First-principles data

HSE06 run on ScVO3 (space group Ibca) finished: computed electronic band gap = 2.52 eV
r²SCAN+rVV10 run on MgMo3S4 (space group P-1) finished: computed electronic band gap = 1.32 eV